Calculated properties

Crystal; Space group; Theory; Formation energy [eV/atom]
Br4 Cl2 Na1 Te1 Tl1; C2, #5; HSE06; -0.91